Simulation summary

monoclinic Ge$_3$Si$_3$N$_8$ in Pm, no. 6, Sb$_\text{Ge}$ defect (site 2 of 3), 1 in 6
functional: DFT-PBEsol
remark: doubtful
total magnetic moment per cell: 0.002 μB
largest atomic spin magnetic moment: 0.000 μB

orthorhombic BaBr$_2$ in Pnma, no. 62, Se$_\text{Br}$ defect (3-fold site), 1 in 16
functional: DFT-PBEsol
total magnetic moment per cell: 0.999 μB
largest atomic spin magnetic moment: 0.466 μB

tetragonal gamma-AlLiO$_2$, neutral V$_\text{Li}$ defect, 32-atom cell
functional: DFT-r2SCAN
total magnetic moment per cell: 1 μB
largest atomic spin magnetic moment: 0.169 μB

trigonal HfSiC$_2$ in P3m1, no. 156, Sb$_\text{Si}$ defect (site 2 of 2), 1 in 8
functional: revPBE
total magnetic moment per cell: 1 μB
largest atomic spin magnetic moment: 0.083 μB

WCrSe4 in P-6m2, As substituting for Se (next to 3 W), 1 in 16
functional: rev-vdW-DF2
remark: doubtful
total magnetic moment per cell: 0.012 μB
largest atomic spin magnetic moment: 0.189 μB

anatase-type SnO2 in I41/amd, N substituting for O, 1 in 20
functional: vdW-DF-cx
total magnetic moment per cell: 1 μB
largest atomic spin magnetic moment: 0.885 μB

wolframite-type TaScO$_4$, neutral Ta$_\text{Sc}$ defect, 24-atom cell
functional: RPBE
total magnetic moment per cell: 1.999 μB
largest atomic spin magnetic moment: 0.898 μB

LiH in R-3m, neutral H vacancy, under -2.4% of biaxial strain in the (111) plane, 54-atom cell
functional: PBE+D3(BJ)
total magnetic moment per cell: 1 μB
largest atomic spin magnetic moment: 0.033 μB

monoclinic Zn$_2$Mg$_2$SiGeS$_8$ in C2/m, no. 12, Sb$_\text{Ge}$ defect, 1 in 4
functional: r2SCAN+D3(BJ)-ATM
remark: doubtful: the moment doesn't fit the electron count, so bands are partly filled on this k-mesh
total magnetic moment per cell: 0.750 μB
largest atomic spin magnetic moment: 0.102 μB

cubic TiSrO$_3$ in Pm$\bar{3}$m, no. 221, neutral V$_\text{Sr}$ defect, 35-atom cell
functional: DFT-PBE
remark: doubtful
total magnetic moment per cell: 1.993 μB

tetragonal SnTiSrBaO$_6$ in I$\bar{4}$, no. 82, In$_\text{Ti}$ defect, 1 in 4
functional: PW91
remark: doubtful
total magnetic moment per cell: 0.491 μB
largest atomic spin magnetic moment: 0.034 μB

rhombohedral Al$_2$Se$_3$ in R3, no. 146, neutral Al$_\text{i}$ defect, 40-atom cell
functional: DFT-r2SCAN
remark: doubtful
total magnetic moment per cell: 1 μB

tetragonal LiH$_2$N, neutral V$_\text{H}$ defect (site 1 of 2), 32-atom cell
functional: DFT (LDA)
total magnetic moment per cell: 1 μB
largest atomic spin magnetic moment: 0.280 μB

zinc-blende AlP in F-43m, neutral Al vacancy, 32-atom cell
functional: DFT-PBE
remark: doubtful: the moment doesn't fit the electron count, so bands are partly filled on this k-mesh
total magnetic moment per cell: 1.889 μB
largest atomic spin magnetic moment: 0.346 μB

CrFeO3 in R-3, Cd substituting for Fe, 1 in 8
functional: PBE+U
total magnetic moment per cell: 12 μB
largest atomic spin magnetic moment: 4.196 μB

rhombohedral BiSbBr$_6$ in R3, no. 146, Si$_\text{Bi}$ defect, 1 in 4
functional: DFT (LDA)
remark: doubtful
total magnetic moment per cell: 1 μB

Mo₂SSeTe₂ in P3m1, Fe substituting for Mo (Fe_Mo) (next to 3 S and 3 Te), on 1 of 8 sublattice sites
functional: rev-vdW-DF2
total magnetic moment per cell: 2.005 μB
largest atomic spin magnetic moment: 1.881 μB

MoW$_2$S$_6$, Bi$_\text{W}$ defect (site 1 of 2) in a sheet, 16.7% Bi
functional: DFT-r2SCAN
remark: doubtful: the moment doesn't fit the electron count, so bands are partly filled on this k-mesh
total magnetic moment per cell: 0.778 μB
largest atomic spin magnetic moment: 0.190 μB

Li2TaNbO6 in R3, neutral Li-on-Ta antisite, 40-atom cell
functional: DFT-PBEsol
total magnetic moment per cell: 4 μB
largest atomic spin magnetic moment: 0.776 μB

trigonal AlGa$_3$P$_3$As in P3m1, no. 156, neutral V$_\text{Ga}$ defect (next to 3 As and 1 P), 32-atom cell
functional: DFT-HSE06
remark: doubtful
total magnetic moment per cell: 0.000 μB
largest atomic spin magnetic moment: 0.000 μB

orthorhombic Al$_3$Sc$_4$N$_7$ in Immm, no. 71, C$_\text{N}$ defect (next to 6 Al), 14.3% C
functional: DFT-PBE
remark: doubtful
total magnetic moment per cell: 0.259 μB
largest atomic spin magnetic moment: 0.112 μB

GaAl5N6 in Cm, C substituting for N (site 2 of 6), 1 in 18
functional: DFT-PBE
total magnetic moment per cell: 1 μB
largest atomic spin magnetic moment: 0.317 μB

hexagonal Sn$_3$Si$_3$N$_8$ in P$\bar{6}$, no. 174, Bi$_\text{Si}$ defect, 1 in 6
functional: DFT (LDA)
remark: doubtful: the k-mesh, or the interpolation on it, may be too coarse
total magnetic moment per cell: 0.333 μB
largest atomic spin magnetic moment: 0.086 μB

chalcopyrite MgSnAs2 in I-42d, neutral As vacancy, 32-atom cell
functional: RPBE
remark: doubtful: the moment doesn't fit the electron count, so bands are partly filled on this k-mesh
total magnetic moment per cell: 0.746 μB
largest atomic spin magnetic moment: 0.137 μB